Computed values

When NO-covered Ru(10-11) (periodic surface cell of 0.93 square nanometres) is calculated with r2SCAN+rVV10//rev-vdW-DF2 (remark: a forced packing, past saturation), the mean energy of adsorption per adsorbed species at 16.2 nm⁻² (more negative = stronger binding, zero = unbound) is -2.15 eV.
When an adlayer of PhMe on Mo(110) (periodic surface cell of 1.75 square nanometres) is calculated with RPBE//rev-vdW-DF2 (remark: not checked against measurements; a forced packing, past saturation), the mean energy of adsorption per adsorbed species at 2.9 nm⁻² (more negative = stronger binding, zero = unbound) is 0.18 eV.
When the (112) facet of tetragonal MoSi2, Si-terminated, with adsorbed C6H6 (periodic surface cell of 1.24 square nanometres) is calculated with RPBE//rev-vdW-DF2 (remark: not checked against measurements), the mean energy of adsorption per adsorbed species at 0.8 nm⁻² (more negative = stronger binding, zero = unbound) is 0.23 eV and the mean energy of adsorption per adsorbed species at 1.6 nm⁻² (more negative = stronger binding, zero = unbound) is 0.43 eV.
We ran optB88-vdW//rev-vdW-DF2 on cyclohexa-1,3-diene on the Ir(111) surface (1.61 nm² cell, chd: 1,3-cyclohexadiene) (remark: not checked against measurements; a forced packing, past saturation) and found that its mean energy of adsorption per adsorbed species at 3.1 nm⁻² (more negative = stronger binding, zero = unbound) is -1.62 eV and its mean energy of adsorption per adsorbed species at 5.0 nm⁻² (more negative = stronger binding, zero = unbound) is -0.36 eV.
We ran rev-vdW-DF2 on CH2CHCHCH2-covered Rh(211) (periodic surface cell of 1.07 square nanometres) and found that its mean energy of adsorption per adsorbed species at 0.9 nm⁻² (more negative = stronger binding, zero = unbound) is -2.88 eV, its mean energy of adsorption per adsorbed species at 1.9 nm⁻² (more negative = stronger binding, zero = unbound) is -2.83 eV, its mean energy of adsorption per adsorbed species at 2.8 nm⁻² (more negative = stronger binding, zero = unbound) is -2.47 eV and its mean energy of adsorption per adsorbed species at 3.7 nm⁻² (more negative = stronger binding, zero = unbound) is -2.21 eV.